compound & symmetry & system & method & remark & lowest zone-centre optic mode frequency (negative when imaginary) [cm⁻¹] \\
\hline
FeSi-type OsSi & - & +2% biaxial strain in (111), no Poisson relaxation & MACE-MPA-0 (machine-learned potential) & - & 112.3 \\
Cd2HgS3 & I-4m2 & +2% biaxial strain in the (001) plane & Stillinger-Weber (force field) & - & 81.16 \\
trigonal CdZnTe$_2$ (cadmium zinc telluride) & P3m1, no. 156 & (0001)-plane biaxial strain: -0.75% & PBEsol+D3 & - & 19.58 \\
BaSr2Zr3O9 & P4/mmm & - & rigid-ion Morse (force field) & - & 68.60 \\
tetragonal CSi$_9$ & I$\bar{4}$, no. 82 & - & PET-OMat-S (machine-learned potential) & - & 181.2 \\
rhombohedral TaSTe & R3m, no. 160 & constrained to the MoSTe lattice & PBE+D3(BJ) & - & 122.1 \\
half-Heusler NiHfSi & - & (001)-plane biaxial strain: -2.25% & PET-OMat-S (machine-learned potential) & - & 246.4 \\
cubic FePb$_2$TaO$_6$ (iron lead tantalum oxide) & Fm$\bar{3}$m, no. 225 & - & PET-OMat-S (machine-learned potential) & not the ground state & -49.16 \\
MgScGaC2 & P-4m2 & - & GGA-PBEsol & doubtful & -72.07 \\
BaPbHf2O6 & Pmm2 & - & MACE-MPA-0+D3(BJ) (machine-learned potential) & - & 28.36 \\
monoclinic LiNiSe$_2$S$_2$ & P2/m, no. 10 & - & PET-OMat-S (machine-learned potential) & - & 95.96 \\
low cristobalite (SiO$_2$) & - & [001] axis strained uniaxially by -2% & GGA-PBEsol & - & 45.20 \\